compound  space group  method  calculated least direct gap [eV]
In12P10S3  Cc, monoclinic  HSE  1.54